Q: What does PET-MAD-S 1.6 (machine-learned potential) give for MgSc3Ag2 (P4/mmm)?
A: The lowest zone-centre optic mode frequency (negative when imaginary) is 73.47 cm⁻¹.